Computed values

[r2SCAN+rVV10] BiAlTeO₆ (P3̄1c): modulus of rigidity (G) = 78 GPa, elastic modulus = 202 GPa
[r2SCAN] PrSn₂ (Cmmm): minimum over directions of the r2SCAN phonon-limited resistivity ρ at 300 K = 24.42 μΩ cm